compound, system, method, remark, (+2/+1) charge transition level above the VBM of amorphous InGaZnO₄ [eV], (+1/0) charge transition level above the VBM of amorphous InGaZnO₄ [eV]
an O vacancy with added Se near the interface of amorphous SiO2 on amorphous InGaZnO4 (model 2), 0.5 Å into the amorphous InGaZnO4 from interface 1, TASK, one site in one model; a metastable level in HSE06; the glass itself may hold the carrier; includes a wider rearrangement of the stack; the same calculation in HSE06 missed its lab check, 0.87, 0.28